DFT results

| Compound | Case | Method | Remark | Result |
|---|---|---|---|---|
| clean (001)-oriented monoclinic HfO₂ surface | O atom (in CHO2; bonded to C, and to Hf of the surface; one of 2 alike) of reacted HCOOH (split into CHO2 (on Hf) and H (on O)), coverage 0.95 per nm² | HSE06 ΔSCF on r2SCAN+rVV10 geometries | its lab check passed, but had no case like this; the surface is metastable, as it has a lower form; other products may be lower | O 1s core ionization energy (relative to the vacuum level of the surface with no adsorbate, calibrated using one experimental peak) 538.33 eV; ΔEB(O 1s) relative to the substrate line 2.29 eV |
| α-cristobalite SiO2(101) with 4.9 single silanols per nm² | surface O atom (bonded to Si, and to V of the adsorbate; level with the adsorbate-free surface's top heavy atom) beside the adsorbed product of the step O-VOCl2* + H → O-VOCl* + HCl (earlier: VOCl3 binds at O-H and loses Cl as HCl), coverage 0.61 per nm² | r2SCAN ΔSCF on r2SCAN+rVV10 geometries | its lab check passed, but had no case like this; the product may have lower forms | O 1s core ionization energy (relative to the vacuum level of the surface with no adsorbate, calibrated using one experimental peak) 536.95 eV; ΔEB(O 1s) relative to the substrate line -1.02 eV; initial-state contribution to the O 1s core-level shift relative to the substrate peak -0.26 eV; final-state term of ΔEB(O 1s) relative to the substrate peak -0.76 eV |